When titanium at the coincidence-site-lattice interface between aluminum (111) and titanium-terminated TiN(111) (lowest-energy site, one solute atom per 0.90 nm², 13:12 surface unit cell match, twist angle 16.1°, TiN strain -1.7% and -1.7%) is calculated with r2SCAN (remark: an idealized interface, with no sites tried inside the TiN; may depend on the cell's size), the smallest Ti-Al spacing around the Ti solute is 2.74 Å, the Hirshfeld magnetic moment of the Ti solute is 0.00 μB and the Voronoi volume V_V of solute Ti is 15.9 Å³.